Calculated properties

CGeSi₁₀ in P3m1, no. 156 (-2% biaxial strain in the (0001) plane) was studied in MACE-MPA-0 (machine-learned potential), where its strain energy per atom equals 8.266 meV/atom and its avg. in-plane stress (+ = tension) equals -3.487 GPa.
Cs2PbCl2At2 in I4/mmm (-1% uniaxial strain along [110]) was studied in r²SCAN, where its strain energy per atom equals 0.334 meV/atom and its stress along the uniaxial loading direction (positive for tension) equals -0.236 GPa.
lonsdaleite Si (+0.75% biaxial strain in the (0001) plane) was studied in SCC-DFTB (tight binding), where its strain energy per atom equals 1.592 meV/atom and its avg. in-plane stress (+ = tension) equals 1.652 GPa.
Within r²SCAN, ordered CdS₀.₅Se₀.₅ in I4₁/amd, no. 141 (+0.75% biaxial strain in the (001) plane) is found to have a strain energy per atom of 1.002 meV/atom and an avg. in-plane stress (+ = tension) of 0.968 GPa.